Computed values

With DFT (r2SCAN), we obtain for a Sn_Si-P_Si pair in alpha-quartz silica (q = +1) a Bader partial charge q on one silicon atom lying 4.6 Å from the defect center of 3.22 e and a Bader partial charge q on one oxygen atom lying 5.0 Å from the defect center of -1.62 e.